{"formula": "Si₂N₂O", "case": "O recoil, Si2N2O-type structure (a > b > c), 2 Si neighbours, 200 atoms, 0 K, knock-on launched ≈3° from [010], 74° off the nearest bonded-neighbour direction, 1.6 Å impact parameter with the Si atom 0.4 Å ahead, single 18.8 eV recoil", "xc": "r2SCAN molecular dynamics", "number of vacant N sites left": 0.00, "number of vacant O sites left": 1, "number of vacant Si sites left": 0.00, "number of atoms left out of place (interstitial, shifted or on another element's site)": 2, "number of atoms that took a like atom's site": 0.00, "final distance of the struck atom from its site [Å]": 5.3}